Computed values

Task: estimate the r2SCAN+rVV10 result for Gd₃GaO₆(110) on top of trigonal GeO₂(101̄0).
Answer: shortest film–substrate distance 1.72 Å

Task: estimate the r2SCAN+rVV10 result for NbGa₃(112) on top of tetragonal ZrO₂(001).
Answer: shortest film–substrate distance 2.03 Å and interface dipole barrier -0.122 eV

Task: estimate the r2SCAN+rVV10 result for ZrIr₃(111) on top of Mg₂Sn(111).
Answer: shortest film–substrate distance 2.62 Å and interface dipole barrier 1.77 eV

Task: estimate the r2SCAN+rVV10 result for hexagonal C(0001) on top of tetragonal GeO₂(100).
Answer: shortest film–substrate distance 3.17 Å and interface dipole barrier -1.51 eV

Q: What does r2SCAN+rVV10 give for Y₂C(0001) on top of rhombohedral Ga₂O₃(0001), lattice match 2?
A: The shortest film–substrate distance is 2.48 Å and the interface dipole barrier is 1.00 eV.

Task: estimate the r2SCAN+rVV10 result for Ta(100) on top of MgSiAs₂(110).
Answer: shortest film–substrate distance 2.51 Å and interface dipole barrier -0.746 eV

Q: What does r2SCAN+rVV10 give for Pnma Cr3C2(001) on Pna21 BiInO3(100)?
A: The shortest film–substrate distance is 1.90 Å and the interface dipole barrier is 0.326 eV.

Q: What does r2SCAN+rVV10 give for Ti₂GaN(0001) on top of CdAs₂(100)?
A: The shortest film–substrate distance is 2.50 Å and the interface dipole barrier is 1.48 eV.